Compound	Symmetry	Case	Functional	Calculated band gap [eV]	experiment
TaRhFe	P63/mmc	-	DFT (LDA)	0.00	-
monoclinic Bi2PSbY4	P2/m	-	hybrid DFT (HSE06)	0.00	-
tetragonal B2InN4Sc	I-42m	on the lattice of InGaB2N4	DFT (PBEsol)	1.94	-
trigonal MoS3TaTe	P3m1	+2% biaxial strain in the (0001) plane	r2SCAN+D3(BJ)	0.00	-
tetragonal Se4VY	I41/a	-	hybrid DFT (HSE06)	0.92	-
A15 IrV3	-	-3% uniaxial strain along [001]	hybrid DFT (HSE06)	0.00	unstrained IrV3 (A15, Pm-3n): band gap = 0 eV (a metal, no gap)
orthorhombic Al3CuSm6Zn2	Cmmm	-	hybrid DFT (HSE06)	0.00	-
orthorhombic In2N4ScY	Pmm2	-3% uniaxial strain along [001]	GW (G₀W₀@HSE06)	2.66	-